* orthorhombic Ba3SrMg4Ag4 in Amm2, no. 38: PET-OMat-S (machine-learned potential) bulk modulus B0 23 GPa
* In4Ga3As7 in P1, neutral Ga vacancy (site 3 of 3), 28-atom cell, from the pure elements: HSE06 defect formation enthalpy ΔHf 4.2 eV